## copper(110)/niobium dioxide (100)
r²SCAN+rVV10 results
closest atomic contact across the interface: 1.91 Å
interface dipole: 0.585 eV

## monoclinic hafnium oxide (10-1)/ScAlN2(010) [wurtzite (10-10)], lattice match 2
r²SCAN+rVV10 results
work of separation: 2.87 J/m^2
closest atomic contact across the interface: 2.14 Å
interface dipole: 1.54 eV

## Fd-3m Si(100) on Pnnm OsAs2(101)
r²SCAN+rVV10 with HSE06 band edges results
valence-band offset (film minus the substrate): -0.00906 eV
conduction-band offset (film minus the substrate): -0.147 eV

## titanium aluminide (110)/t-ZrO2(001)
r²SCAN+rVV10 results
remark: this method failed a lab check: work of separation
work of separation: 1.73 J/m^2

## strontium selenide (100)/Ba2ZnBi2(010)
r²SCAN+rVV10 results
work of separation: 0.442 J/m^2
closest atomic contact across the interface: 3.43 Å
interface dipole: -0.122 eV

## Fm-3m Rh2P(111) on Fm-3m Cu(111), fit 2
r²SCAN+rVV10 results
work of separation: 2.70 J/m^2
closest atomic contact across the interface: 2.41 Å
contact potential across the interface: -0.243 eV

## 4H silicon carbide (0001)B/calcium magnesium nitride (0001), lattice match 2
r²SCAN+rVV10 results
work of separation: 2.82 J/m^2
closest atomic contact across the interface: 1.66 Å
interface dipole: 1.24 eV

## NiGeTeO6(100) surface (No. 102)
r²SCAN+U results
surface energy γ: 1.30 J/m^2

## Al3Y on an a-Al2O3 substrate
r²SCAN with HSE06 band edges results
remark: a learned potential made the glass; doubtful
p-SBH: 4.73 eV

## argon(100)/Bi2TeO6(010)
r²SCAN+rVV10 results
work of separation: 0.136 J/m^2
closest atomic contact across the interface: 3.39 Å
interface dipole: -0.349 eV

## Immm RbO(011) on P42/mnm MgTa2O6(101)
r²SCAN+rVV10 results
work of separation: 0.403 J/m^2
closest atomic contact across the interface: 1.97 Å
interface dipole: -2.03 eV

## NdMg2(110)/cadmium tin arsenide (110)
r²SCAN+rVV10 results
closest atomic contact across the interface: 2.68 Å
interface dipole: -1.35 eV

## copper gallium telluride (110)/cubic cadmium selenide (110) heterostructure
r²SCAN+rVV10 with HSE06 band edges results
valence-band offset (film minus the substrate): 1.07 eV
conduction-band offset (film minus the substrate): 0.884 eV

## hafnium disulfide (0001)/vanadium pentoxide (001) heterostructure
r²SCAN+rVV10 with HSE06 band edges results
valence-band offset (film minus the substrate): 2.26 eV
conduction-band offset (film minus the substrate): 1.27 eV

## strontium sulfide (100) covered by AuZn(110)
r²SCAN+rVV10 with HSE06 band edges results
remark: this method failed a lab check: a barrier's change between two metals on one substrate
n-SBH: 1.74 eV
p-SBH: 1.68 eV

## La4Ga3Ge (No. 25)
r²SCAN+rVV10 results
work of adhesion Wad on MgO(001) (r2SCAN+rVV10): 0.56 J/m^2
Wad/W_coh with MgO(001) (r²SCAN+rVV10): 0.38

## tungsten mononitride (0001)/zirconium disilicide (021)
r²SCAN+rVV10 results
work of separation: 4.74 J/m^2
closest atomic contact across the interface: 2.38 Å
contact potential across the interface: 0.476 eV

## Hf4AgZn (No. 123)
r2SCAN meta-GGA results
mean atomic volume: 20.0 A^3/atom

## calcium molybdate (001)/barium telluride (100) heterostructure
r²SCAN+rVV10 with HSE06 band edges results
valence-band offset (film minus the substrate): -3.80 eV
conduction-band offset (film minus the substrate): -1.02 eV

## ReRh on an a-Al2O3 substrate
r²SCAN with HSE06 band edges results
remark: a learned potential made the glass; doubtful
p-SBH: 3.74 eV

## interface of gallium antimonide with In0.5625Al0.3125Ga0.125As0.5Sb0.5 grown on GaSb(001)
HSE06 + spin-orbit coupling results
conduction-band offset (second layer minus the first layer): -0.206 eV
valence-band offset (first layer minus the second layer): 0.359 eV
calculated Eg(first layer): 0.589 eV
calculated Eg(second layer): 0.742 eV

## monolayer antimony telluride stacked on monolayer germanium monohydride
r²SCAN+rVV10 results
adhesion energy: 9.07 meV/Å^2
d_int: 2.78 Å
interface dipole: -0.00168 eV

## Pm-3m YPd3(100) on I-4 ZnAl2Se4(001)
r²SCAN+rVV10 results
closest atomic contact across the interface: 2.38 Å
interface dipole: -0.591 eV

## thallium antimony telluride (10-11)/copper indium diselenide (110) heterostructure
r²SCAN+rVV10 with HSE06 band edges results
valence-band offset (film minus the substrate): 0.818 eV
conduction-band offset (film minus the substrate): 0.187 eV